Calculated properties

YCrB4 (Pbam) by r²SCAN+rVV10 => largest atomic moment 1.63 μB, magnetisation 0.00 T, size of the spin polarisation at Fermi level 0.00 %, lead of parallel spins over the best other order -219 meV per magnetic atom
HfTi2N3 (Immm, #71) by DFT-PBEsol => volume 10.1 Å³/atom
AgSbTe (C2/m, #12), neutral vacant Te site (Va_Te) by r²SCAN+rVV10 => change of the net moment by a vacancy 0.00 μB
SrMg8Hg3S12(11-1) slab (P1, #1) by DFT-r2SCAN => surface energy 0.52 J/m2
CrSnSe3 (R-3), scheme: MBD-FI, parts: layers by HSE06 without dispersion (on r²SCAN+rVV10's structures) => exfoliation energy in HSE06 without a dispersion term 0.1 meV/Å²
Mn5Rh6Al (Cmmm, #65) by DFT-r2SCAN => formation energy -0.56 eV/atom
rock-salt PbSe (Fm-3m) by DFT-r2SCAN => formation energy -0.68 eV/atom; vs measured: formation enthalpy -24.6 kcal/mol (298 K)
zeta-Fe2N-type divanadium carbide(111) slab by DFT-r2SCAN => surface energy 3.04 J/m2
CaGd2Te4 (P2/m, #10) by r²SCAN+rVV10 (remark: the magnetic order is undecided) => net magnetic moment 0.00 μB/atom
cadmium chloride (I-42d, #122) by r²SCAN+rVV10 => net magnetic moment 0.00 μB/atom
CuCdGaS3 (I-42d, #122) by DFT-r2SCAN => shear modulus 28 GPa, Young's modulus 75 GPa
In12V3TcO28 (Imm2, #44) by DFT-r2SCAN => net magnetic moment 0.00 μB/atom
NpHBr2 (P63/mmc, #194) by r²SCAN+rVV10 => formation energy -1.50 eV/atom
La2Cu7Ga3(10-2) slab (P2/m, #10) by DFT-r2SCAN => surface energy 1.26 J/m2
HoInGe2O7 (C2) by DFT-HSE06 (remark: 4f moments left out) => net magnetic moment 0.00 μB/atom
SbS2 (C2/m, #12) by DFT-HSE06 => calculated least direct gap 2.09 eV, calculated band gap with spin-orbit coupling 1.69 eV
ZrRh (Cmcm, #63) by DFT-r2SCAN => adsorption energy of H by r2SCAN -0.82 eV, adsorption energy of S by r2SCAN -2.80 eV, adsorption energy of H less that of S by r2SCAN 1.99 eV
Fe3Co3Sn2 (Pmmm) by DFT-r2SCAN => largest atomic moment 3.10 μB, magnetisation 1.34 T, size of the spin polarisation at Fermi level 11 %, lead of parallel spins over the best other order 83 meV per magnetic atom
Heusler Co2NbAl (Fm-3m, #225) by DFT-r2SCAN => calculated band gap 0.00 eV
AgPtO2 (P2/m) by r²SCANh => net magnetic moment 0.00 μB/atom
Cu2HgSiTe2Se2 (C2, #5), Na interstitial (Na_i) by the study of a defect (r²SCAN+rVV10, against HSE06's band edges) => defect's formation energy in mid-gap, under the growth that favours it 1.48 eV, interstitial's formation energy in mid-gap, from its element -0.52 eV
OsIrAl2 (Fm-3m, #225) by DFT-r2SCAN => formation energy -0.80 eV/atom
Hf4NbC5 (R-3m, #166) by DFT-r2SCAN => formation energy -1.00 eV/atom
CeSiO (R-3m, #166) by DFT-r2SCAN => shear modulus 51 GPa, Young's modulus 126 GPa